a-Si3N4 surface (4.3 NH2 nm⁻², 4.3 NH nm⁻²), band of the symmetric N-H stretch of NH2 bonded to Si (3 modes per cell), A_cell = 1.2 nm² by rev-vdW-DF2 (remark: not checked against measurements; one small patch, and a learned potential made the glass) => absolute IR intensity A per cell (E-field perpendicular to the surface) 5.9 km/mol
Si(100)-(2×1), with one H on each dimer atom, band of the Si-H stretch of SiH bonded to three Si (2 modes per cell) at the reacting site before the step Si-H* + HfBr4 → Si-HfBr3* + HBr, 1.2 nm² cell by GGA-PBEsol (remark: not checked against measurements; rough, from few k-points) => per-cell infrared absorption intensity summed over x and y in the surface plane 38 km/mol
a-SiO2 (4.1 OH/nm²), band of the symmetric C-H stretch of CH2 bonded to C and N (one mode per cell) at the reacting site after the step O-H* + O-Hf(NEtMe)3* → (O)2Hf(NEtMe)2* + HNEtMe (earlier: Hf(NEtMe)4 binds at O-H and loses NEtMe as HNEtMe), A_cell = 1.5 nm² by GGA-PBEsol (remark: not checked against measurements; one small patch, and a learned potential made the glass; the product may have lower forms; rough, from few k-points) => per-cell infrared absorption intensity summed over x and y in the surface plane 25 km/mol